With AM05, we obtain for Al4RhNi (I422) (remark: doubtful: it includes the strain energy of another functional's geometry) a formation energy of -0.5 eV/atom. Calculations on Mo₅Sn (Cmmm, no. 65) with MACE-MPA-0 (machine-learned potential) yield a volume of 16 Å³/atom. Calculations on Pb₂TiF₈ (C2/m, no. 12) with TASK (remark: doubtful) yield an electron effective mass of 7.85 m_e. With PBEsol, we obtain for Hf₄PtCu (P4/mmm, no. 123) (remark: without LO-TO splitting) a highest zone-center phonon of 174 cm-1. With r2SCAN, we obtain for SnPbAuI₇ (P1, no. 1) a volume of 41 Å³/atom. With MACE-MPA-0 (machine-learned potential), we obtain for Cd₂HgMgSe₄ (Pmm2, no. 25) (remark: without LO-TO splitting) a highest zone-center phonon of 254 cm-1. Calculations on InGa₃P₂As₂ (R3m, no. 160) with HSE06 yield a volume of 23 Å³/atom. With PBEsol, we obtain for Ga₄B₂PSb₅ (P3m1, no. 156) a bulk modulus of 67 GPa.